First-principles data

r²SCAN gives Sn$_{3}$PtRu$_{2}$Mg$_{3}$ (#189) a colour CIELAB (L*) of 72, a colour CIELAB (a*) of 2, a colour CIELAB (b*) of 3 and a colour CIELAB (C*) of 4.